{"formula": "wurtzite GaN with Sc on 8.33% of the cation sites", "case": "(0001) film at 0% biaxial strain, one quasi-random Ga44Sc4N48 cell", "xc": "DFT-LDA", "remark": "not checked against measurements", "clamped static relative permittivity perpendicular to the c axis": 10.04, "ε33^S (static)": 11.29}
{"formula": "dissociation of adsorbed CH₂CCHCCH into adsorbed CH₂CCH and CHC on the Al-terminated RuAl(100) surface", "xc": "harmonic transition-state theory on RPBE//rev-vdW-DF2", "200 °C forward rate constant, log10(k/s⁻¹)": 1.6, "300 °C forward rate constant, log10(k/s⁻¹)": 3.7, "400 °C forward rate constant, log10(k/s⁻¹)": 5.2, "log10(k_rev/s⁻¹) at 300 °C, per site at unit coverages": 6.4, "log10 of the reactive sticking probability at 300 °C": -1.1}